Simulation summary

| formula | space group | case | theory | result | experimental value |
|---|---|---|---|---|---|
| Ti9Pt7N2 | Pm-3m | (111) surface | DFT-r2SCAN | surface energy 2.12 J/m^2 | - |
| β-PbO₂ | - | - | DFT-r2SCAN | ρ 9.39 g/cm^3; energy relative to competing phases -45 meV per atom; cohesive energy per atom 3.80 eV atom⁻¹; N(E_F) 0.04 per eV per atom | density = 9.3 g/cm³, cohesive energy = 3.3235 eV per atom (tetragonal, 0 K) |
| (001) triclinic NiAl₆TiO₁₂ surface | P1̄ | - | DFT-r2SCAN | surface energy 1.68 J/m^2 | - |
| Ba3Y2Si3O12 | Ia-3d | - | DFT-HSE06 | theoretical minimum direct band gap 4.32 eV | - |
| NaWN2 | P63/mmc | - | DFT-r2SCAN | ΔE_f -0.54 eV atom⁻¹ | - |
| rhombohedral CaPbN₂ | R3̄m | - | DFT-HSE06 | theoretical minimum direct band gap 1.37 eV; theoretical E_g (with SOC) 0.99 eV | - |
| Ca3Cd2O5 | C2/m | - | QSGW | theoretical band-gap energy 5.38 eV | - |
| 4H-ZnS | P6₃mc | - | DFT-HSE06 | theoretical minimum direct band gap 3.41 eV | band gap = 3.85 eV (4H) |
| monoclinic Y₇Cu₁₆Sc₈GaTe₃₂ | Cm | - | DFT-r2SCAN | ρ 5.82 g/cm^3; energy relative to competing phases 47 meV per atom; cohesive energy per atom 4.02 eV atom⁻¹ | - |
| trigonal K₂BaO₂ | P3̄m1 | - | DFT-HSE06 | theoretical band-gap energy 3.75 eV | - |
| hexagonal MnTa₃Se₆ | P6₃22 | - | r2SCAN+rVV10 | maximum local moment m_max 4.18 μB; magnetization 0.25 T; modulus of the electron spin polarization P(E_F) 41 %; magnetic energy difference ΔE = E_other − E_FM (lowest-energy other order) 8 meV per magnetic atom | - |
| monoclinic MnTi₂O₅ | C2/c | - | DFT-HSE06 | theoretical minimum direct band gap 2.46 eV | - |
| rhombohedral MnAuS₂ | R3̄m | - | DFT-r2SCAN | volume 20.1 Å3/atom | - |
| monoclinic Al₄Cr₅Se₁₂ | P2/m | scheme: MBD-FI, parts: layers | HSE06 without dispersion (on r2SCAN+rVV10's structures) | exfoliation energy per unit area from dispersion-uncorrected HSE06 -1.7 meV/Å² | - |
| Sn3O2F2 | Cmc21 | - | r2SCAN+rVV10 | ΔE_f -1.85 eV atom⁻¹ | - |
| In4W6N9 | P-6m2 | - | r2SCAN+rVV10 | volume 12.4 Å3/atom | - |
| orthorhombic ordered Na₀.₇₅Li₀.₂₅DyPd₆O₈ | Imm2 | - | DFT-r2SCAN | ΔE_f -1.28 eV atom⁻¹ | - |
| (100) η-W₆Fe₆C surface | - | - | DFT-r2SCAN | E_ads(F) from r2SCAN -1.79 eV | - |
| TiW2O6 | P21/c | - | DFT-r2SCAN | B_0 270 GPa | - |
| tetragonal Ag₅Au₄Al | P4/m | - | DFT-r2SCAN | B_0 123 GPa | - |
| hexagonal NaLa₃Zn₄Sn₄ | P6̄m2 | - | DFT-PBEsol | modulus of rigidity (G) 34 GPa; modulus of elasticity 84 GPa | - |
| (001) monoclinic CsAlSe₂ surface | C2/c | - | DFT-r2SCAN | E_vac − E_VBM 4.89 eV | - |
| Sb(BF4)F4 | Cmcm | - | r2SCAN+rVV10 | net spin moment 0.00 Bohr magnetons per atom | - |
| triclinic LiHg₁₀MoSe₄S₈ | P1 | - | r2SCAN+rVV10 | ΔE_f -0.27 eV atom⁻¹ | - |
| orthorhombic MnFe₇Co₃Al | Pmm2 | - | DFT-r2SCAN | net spin moment 0.00 Bohr magnetons per atom | - |
| HfZr2Ge | P42/n | (130) surface | DFT-PBEsol | surface energy 1.97 J/m^2 | - |
| orthorhombic Ni₃BeSi₂ | P2₁2₁2₁ | - | DFT-r2SCAN | net spin moment 0.00 Bohr magnetons per atom | - |
| hexagonal Ta₃Mo₂Si₂N₈ | P6₃/mmc | - | DFT-r2SCAN | volume 10.6 Å3/atom | - |
| tetragonal NbSiP | P4/nmm | - | DFT-r2SCAN | modulus of rigidity (G) 95 GPa; modulus of elasticity 241 GPa | - |
| rhombohedral ScTi₃C₄ | R3̄m | - | DFT-r2SCAN | modulus of rigidity (G) 155 GPa; modulus of elasticity 379 GPa | - |
| Ti2SnB3 | P-3m1 | - | DFT-r2SCAN | ρ 5.86 g/cm^3; cohesive energy per atom 6.03 eV atom⁻¹; N(E_F) 0.195 per eV per atom | - |
| orthorhombic Tl₂TiO₃ | Pnma | - | r2SCAN+rVV10 | volume 18.6 Å3/atom | - |